r2SCAN+rVV10 predicts that the reaction C6H13S* + H2 → HexSH + H* at a full inhibitor layer of hexanethiol (bound by HexSH → C6H13S* + ½ H2; 5.6 per nm²) on pristine TiN(100) (simulation cell cross-section 1.78 nm²) (remark: this method missed its lab check on layers' densities and losses) has a ΔE, separated reactants → adsorbed products of 1.12 eV, an energy of the separated products relative to the separated reactants of 2.38 eV and a byproduct desorption energy, E_des of 1.27 eV. rev-vdW-DF2//r2SCAN+rVV10 predicts that the reaction [C6H17N2Si]* + HfCp2Me2 → Me* + [C6H17N2Si]Hf(C5H5)2Me* (HfCp2Me2 = bis(cyclopentadienyl)dimethylhafnium) at a full inhibitor layer of bis(dimethylamino)dimethylsilane (bound by SiMe2(NMe2)2 → SiC6H17N2* + ½ H2; 1.9 per nm²) on bare ruthenium(0001) (simulation cell cross-section 1.57 nm²) (remark: not checked against measurements) has a ΔE, separated reactants → adsorbed products of 0.33 eV. rev-vdW-DF2//r2SCAN+rVV10 predicts that the reaction C10H23Si* + H2 → C10H24Si + H* at a full inhibitor layer of (dimethylamino)dimethyl(octyl)silane (bound by SiMe2(nOct)(NMe2) + H* → SiC10H23* + C2H7N; 2.8 per nm²) on amorphous SiO2 surface bearing 4.1 OH groups per nm² (simulation cell cross-section 1.45 nm²) (remark: r2SCAN+rVV10 missed its lab check on layers' densities and losses; one patch of a glass that a learned potential made; the reference surface relaxed to a lower form; the slab has a lower form) has a ΔE, separated reactants → adsorbed products of 0.89 eV, an energy of the separated products relative to the separated reactants of 1.89 eV and a byproduct desorption energy, E_des of 1.01 eV. rev-vdW-DF2//r2SCAN+rVV10 predicts that the reaction N-H* + Ru(tmm)(CO)3 → N-Ru(CO)3(tmm·H)* (Ru(tmm)(CO)3 = tricarbonyl(trimethylenemethane)ruthenium) on aminated m-HfO2(001) (3.8 μ-NH2 and 3.8 μ-OH per nm²) (simulation cell cross-section 1.06 nm²) (remark: not checked against measurements; the slab has a lower form) has a ΔE, separated reactants → adsorbed products of 0.35 eV.